Computed values

ordered K$_{0.25}$Rb$_{0.75}$MgBi (space group I4mm) by GGA-PBEsol -> arithmetic mean of the Voigt and Reuss shear moduli 12.42 GPa, modulus of elasticity (Hill average) 30.87 GPa, Γ-point frequency of the computational cell's topmost phonon branch 243.6 cm^-1, alloy formation enthalpy from the P4/nmm parent compounds RbMgBi and KMgBi 1.125 meV atom⁻¹, ν$_H$ 0.242, longitudinal wave velocity of the polycrystalline aggregate 2.728 km/s
In5Al (space group C2/m) by GGA-PBEsol -> calculated band gap 0.00 eV
ordered Mg$_{0.2}$Cd$_{0.2}$Zn$_{0.6}$Te (space group R3m) by DSH -> calculated band gap 2.32 eV
LaPt$_2$Al$_3$ (space group P6/mmm) by LDA -> formation energy -0.99 eV/atom
Sc2C3N6 (space group R-3c) by HSE -> cell parameter a 5.989 angstrom, c-axis lattice parameter 28.81 angstrom, density 2.337 g/cm3, mean nearest-neighbour (NN) spacing 1.391 angstrom
In$_2$AlNAs$_2$ (space group I$\bar{4}$m2), biaxially strained by +0.5% in the (001) plane by r²SCAN -> volume 21.9 Å3/atom
NiCu$_2$ (space group Cmcm), keeping the TiCu$_2$ lattice by r²SCAN+rVV10 -> calculated band gap 0.00 eV
HgCd2Te3 (space group Pmn21), on the lattice of PbCd2Te3 by GW (G₀W₀@r²SCAN) -> calculated minimum direct band gap 1.660 eV
AlB$_3$N$_4$ (space group Cm), ε = +1.6% along [100], all other strain components zero by HSE06+BSE -> E$_b$ (lowest direct exciton) 0.397 eV, spectral position of the lowest-energy bright exciton 4.018 eV, BSE refractive index at 589 nm 2.270
Ta$_3$Cr$_5$ (space group P4/mmm) by GGA-PBEsol -> stiffness matrix element C33 400.8 GPa, stiffness matrix element C44 62.83 GPa, ν$_H$ 0.343, longitudinal wave velocity of the polycrystalline aggregate 5.404 km/s, isotropic aggregate V$_S$ 2.640 km/s, elastic Debye temperature θ$_D$ 369.9 K
SrCaY2Au4Zn4 (space group C2/m) by r²SCAN+D3(BJ)-ATM -> volume 21.9 Å3/atom
TiAuGa$_2$ (space group P4/mmm) by MS-PBEl -> formation energy -0.51 eV/atom
RaPdBr$_6$ (space group R$\bar{3}$m) by SOGGA (remark: without LO-TO splitting) -> highest Γ-point phonon frequency 239 cm^-1
ordered Mg$_{0.5}$Cd$_{0.5}$SiP$_2$ (space group I$\bar{4}$) by HISS -> calculated band gap 2.39 eV
InGaNBi (space group P3m1) by GGA-PBEsol (remark: without LO-TO splitting) -> highest Γ-point phonon frequency 535 cm^-1
ordered Cd$_{0.25}$Hg$_{0.75}$S$_{0.25}$Se$_{0.5}$Te$_{0.25}$ (space group Cm) by PET-OMat-S (machine-learned potential) -> formation energy -0.26 eV/atom
Sc$_3$VN$_4$ (space group Cmmm) by HSE -> magnetization M 0.25 μB/atom
HfZr$_2$Pd (space group P4/mmm) by PBEsol+DMFT -> long-time d-shell moment in the paramagnet (maximum over sites) 0.000 μB, maximum equal-time d-shell moment 0.780 μB, ratio of the quasiparticle effective mass to the band mass 1.003
NbTiRuC (space group P$\bar{6}$m2) by GGA-PBEsol -> formation energy -0.51 eV/atom
Hf$_3$S$_2$Se$_2$Te$_2$ (space group C2/m) by r²SCAN+D3(BJ) -> volume 26.8 Å3/atom
RhIn$_2$ (space group Cmc2$_1$), ε = +3% along [001], all other strain components zero by MS-B86bl -> average DOS within approximately ±0.2 eV of the Fermi level 0.372 states/eV per atom
BaCuSb (space group P$\bar{6}$m2) by GGA-PBEsol -> formation energy -0.70 eV/atom
NaPS$_2$ (space group C2/c) by N12 -> electron effective mass 0.53 m_e
RbK4AuSb2 (space group R-3m) by SevenNet-0+D3(BJ) (machine-learned potential) -> arithmetic mean of the Voigt and Reuss shear moduli 6.31 GPa, modulus of elasticity (Hill average) 16.64 GPa, stiffness matrix element C11 28.43 GPa, stiffness matrix element C12 12.21 GPa, stiffness matrix element C13 8.57 GPa, stiffness matrix element C33 23.58 GPa
ZnTiO$_3$ (zinc metatitanate) (space group Cmc2$_1$) by r²SCAN (remark: without LO-TO splitting) -> highest Γ-point phonon frequency 775 cm^-1
ZrTiCu (space group Imma) by PET-OMAD-S (machine-learned potential) -> arithmetic mean of the Voigt and Reuss shear moduli 34.28 GPa, modulus of elasticity (Hill average) 92.89 GPa, ν$_H$ 0.355, longitudinal wave velocity of the polycrystalline aggregate 4.749 km/s, isotropic aggregate V$_S$ 2.251 km/s, elastic Debye temperature θ$_D$ 295.7 K
ScAgSn$_2$ (space group P4/mmm) by PET-OMAD-S (machine-learned potential) -> formation energy -0.43 eV/atom
TiWIr6 (space group P4/mmm) by PET-OMat-S (machine-learned potential) -> formation energy -0.56 eV/atom
Mg$_2$GeZn$_2$O$_5$ (space group R3m) by r²SCAN -> lowest zone-center optical phonon frequency (negative if imaginary) -69.30 cm^-1
TiMo$_3$Si$_2$C$_6$ (space group P3m1), under uniaxial strain of -0.75% in the [0001] direction by MACE-MPA-0 (machine-learned potential) -> lowest zone-center optical phonon frequency (negative if imaginary) -126.8 cm^-1
Cu$_2$MgGeSe$_4$ (space group I$\bar{4}$) by HLE17 -> electron effective mass 0.16 m_e
TaRuAs (space group F$\bar{4}$3m) by GGA-PBEsol -> electron effective mass 0.25 m_e